DFT results

## bare TiN(100), surface Ti atom (bonded to 5 N, and to N of the adsorbate; level with the adsorbate-free surface's top heavy atom; one of 3 alike) beside intact adsorbed ZrCp(NMe2)3, coverage 0.86 per nm²
RPBE ΔSCF on r2SCAN+rVV10 geometries results
remark: its lab check passed, but had no case like this; its calibration, in a metal, may not carry over
binding energy of the Ti 2p3/2 photoemission line (zero at the Fermi level, calibrated using one measured line): 454.91 eV

## bare C54-TiSi2(001), surface Ti atom (bonded to 7 Si, and to Cl of the adsorbate; 0.1 Å above the adsorbate-free surface's top heavy atom) beside intact adsorbed AlCl3, coverage 0.64 per nm²
RPBE ΔSCF on r2SCAN+rVV10 geometries results
remark: its lab check passed, but had no case like this; the thin slab distorts; the surface is metastable, as it has a lower form; its calibration, in a metal, may not carry over; at best metastable, as a reacted form is lower; a bond of the surface opens
binding energy of the Ti 2p3/2 photoemission line (zero at the Fermi level, calibrated using one measured line): 454.02 eV